DFT results

MnNi3 [Pm-3m, #221] (+1.6% equibiaxial strain in (110)) was studied in MEAM (force field), where its energy relative to the unstrained cell equals 5.329 meV/atom and its mean in-plane stress, positive in tension equals 4.652 GPa.

Within SevenNet-l3i5 (machine-learned potential), Si3CGe2 [Imm2, #44] (+4.5% equibiaxial strain in (001)) (remark: doubtful: it relaxed to a cell whose proportions differ from the given one's by over 8%) is found to have an energy relative to the unstrained cell of 24.19 meV/atom and a mean in-plane stress, positive in tension of 4.707 GPa.

Within DFT-PBEsol, Ru4GeSi3 [R3, #146] (-2.4% [0001] uniaxial strain) is found to have an energy relative to the unstrained cell of 8.345 meV/atom and a uniaxial stress, positive in tension of -8.450 GPa.

Within Stillinger-Weber (force field), Cd4S2SeTe [P3m1, #156] (+1.2% [0001]/[1-100] shear strain) is found to have an energy relative to the unstrained cell of 0.360 meV/atom and a shear stress of 0.346 GPa.

Within MACE-MPA-0 (machine-learned potential), PtPd2Ni3Si3 [Amm2, #38] (+1.12% [010]/[001] shear strain) is found to have an energy relative to the unstrained cell of 0.313 meV/atom and a shear stress of 0.702 GPa.

Within DFT (LDA), Cd2PI [P3m1, #156] (+1% [11-20] uniaxial strain) is found to have an energy relative to the unstrained cell of 0.425 meV/atom and a uniaxial stress, positive in tension of 0.465 GPa.

Within DFT-PBE, SrCaZrTiO6 [P4/n, #85] (-2.4% [110] uniaxial strain) is found to have an energy relative to the unstrained cell of 6.110 meV/atom and a uniaxial stress, positive in tension of -6.241 GPa.

Within MACE-MPA-0 (machine-learned potential), Ba3Ru2O7 [I4/mmm, #139] (+2% [001] uniaxial strain) is found to have an energy relative to the unstrained cell of 2.130 meV/atom and a uniaxial stress, positive in tension of 2.213 GPa.

Al4PAs3 [R3m] (-1.5% biaxial strain in the (0001) plane) was studied in DFT (LDA), where its energy relative to the unstrained cell equals 5.203 meV/atom and its mean in-plane stress, positive in tension equals -2.667 GPa.

Ni3Fe [I4/mmm, #139] (-2.4% equibiaxial strain in (001)) was studied in EAM (force field), where its energy relative to the unstrained cell equals 18.98 meV/atom and its mean in-plane stress, positive in tension equals -13.04 GPa.

Within DFT-PBEsol, A7 antimony (+2% equibiaxial strain in (0001)) is found to have an energy relative to the unstrained cell of 7.419 meV/atom and a mean in-plane stress, positive in tension of 1.949 GPa.

inverse spinel ferroferric oxide (+2.4% equibiaxial strain in (001)) was studied in SevenNet-0 (machine-learned potential) (remark: not the ground state), where its energy relative to the unstrained cell equals 4.908 meV/atom and its mean in-plane stress, positive in tension equals 2.958 GPa.

Ge2SnSiO8 [Pm, #6] (-0.5% equibiaxial strain in (001)) was studied in PET-OMat-S+D3(BJ) (machine-learned potential), where its energy relative to the unstrained cell equals 0.522 meV/atom and its mean in-plane stress, positive in tension equals -1.747 GPa.

Ga2AlSb3 [Imm2] (+3% uniaxial strain along [100]) was studied in vdW-DF-cx (remark: doubtful), where its energy relative to the unstrained cell equals 6.039 meV/atom.

MgCdZn2O4 [Amm2, #38] (+0.8% [010] uniaxial strain) was studied in PET-OMat-S (machine-learned potential), where its energy relative to the unstrained cell equals 0.274 meV/atom and its uniaxial stress, positive in tension equals 0.777 GPa.

SbPO5 [C2/c, #15] (+1.2% [010]/[100] shear strain) was studied in PET-OMAD-S (machine-learned potential), where its energy relative to the unstrained cell equals 0.277 meV/atom and its shear stress equals 0.581 GPa.